Task: estimate the rMS-RPBEl result for Mn2Fe4SnSi (P4/nmm, no. 129) (2 + 2 superlattice).
Answer: N(E) within ~0.4 eV of EF 0.709 states/eV per atom and maximum site-projected spin moment 2.765 Bohr magnetons

Q: What does r2SCAN give for MnCuCo4Sn2 (P4/mmm, no. 123) (2 + 2 superlattice) (remark: doubtful: it relaxed to a cell whose proportions differ from the given one's by over 8%)?
A: The N(E) within ~0.4 eV of EF is 0.627 states/eV per atom, the spin polarization around the Fermi energy is -30.35 % and the maximum site-projected spin moment is 3.529 Bohr magnetons.

Q: What does rev-vdW-DF2 give for HfTiBr3Cl3 (P31m, no. 157) (1 + 1 superlattice) (remark: doubtful: the k-mesh, or the interpolation on it, may be too coarse)?
A: The net magnetic moment μ is 0.07 μ_B/atom.

Q: What does PET-MAD-S 1.6 (machine-learned potential) give for In4HgSeTeS (P2/m, no. 10) (1 + 1 superlattice)?
A: The enthalpy of formation is -0.37 eV per atom.